Simulation summary

[RPBE] W-Ta-Mo compound W14TaMo (I-42m) (remark: doubtful: it includes the strain energy of another functional's geometry): E_mix (ref. W7Mo and W7Ta, both P-4m2) = -4.791 meV per atom